{"compound": "trigonal Al2CS", "space_group": "P-3m1, No. 164", "system": "temperature: 900, bands: hse06, carriers: holes, doping: 19", "method": "phonons at Γ and the response to a field (r2SCAN+rVV10)", "AMSET input static dielectric constant ε_0": 8.2, "effective polar optical phonon energy [meV]": 78}
{"compound": "rhombohedral CdAlSbTe", "space_group": "R3m, No. 160", "method": "phonons at Γ and the response to a field (r2SCAN)", "AMSET input static dielectric constant ε_0": 11.4, "effective polar optical phonon energy [meV]": 23}
{"compound": "Sn2Sb2Te5", "space_group": "P-3m1", "method": "phonons at Γ and the response to a field (r2SCAN+rVV10)", "AMSET input static dielectric constant ε_0": 432.6, "effective polar optical phonon energy [meV]": 16}
{"compound": "monoclinic Na3BP2", "space_group": "P21/c, No. 14", "method": "phonons at Γ and the response to a field (r2SCAN)", "AMSET input static dielectric constant ε_0": 10.2, "effective polar optical phonon energy [meV]": 26}
{"compound": "chalcopyrite CuGaTe2", "space_group": "I-42d", "system": "temperature: 300, bands: hse06, carriers: electrons, doping: 19", "method": "phonons at Γ and the response to a field (r2SCAN+rVV10)", "AMSET input static dielectric constant ε_0": 13.3, "effective polar optical phonon energy [meV]": 25}
{"compound": "orthorhombic KAlSb4", "space_group": "Pnma, No. 62", "method": "phonons at Γ and the response to a field (r2SCAN+rVV10)", "AMSET input static dielectric constant ε_0": 13.0, "effective polar optical phonon energy [meV]": 17}
{"compound": "triclinic Re2SeS3", "space_group": "P-1, No. 2", "method": "phonons at Γ and the response to a field (r2SCAN+rVV10)", "AMSET input static dielectric constant ε_0": 11.5, "effective polar optical phonon energy [meV]": 36}
{"compound": "Hg2Zn2Te3Se", "space_group": "C2", "method": "phonons at Γ and the response to a field (r2SCAN+rVV10)", "AMSET input static dielectric constant ε_0": 16.1, "effective polar optical phonon energy [meV]": 14}
{"compound": "orthorhombic NaInSn2", "space_group": "P212121, No. 19", "system": "temperature: 300, bands: hse06, carriers: electrons, doping: 19", "method": "phonons at Γ and the response to a field (r2SCAN+rVV10)", "AMSET input static dielectric constant ε_0": 26.4, "effective polar optical phonon energy [meV]": 11}
{"compound": "CaZn2P2", "space_group": "P-3m1", "method": "phonons at Γ and the response to a field (r2SCAN+rVV10)", "AMSET input static dielectric constant ε_0": 17.0, "effective polar optical phonon energy [meV]": 41}
{"compound": "monoclinic Sr3Al2P4", "space_group": "C2/c, No. 15", "method": "phonons at Γ and the response to a field (r2SCAN+rVV10)", "AMSET input static dielectric constant ε_0": 14.6, "effective polar optical phonon energy [meV]": 32}
{"compound": "orthorhombic Ga4Se3", "space_group": "Pnnm, No. 58", "method": "phonons at Γ and the response to a field (r2SCAN+rVV10)", "AMSET input static dielectric constant ε_0": 24.0, "effective polar optical phonon energy [meV]": 18}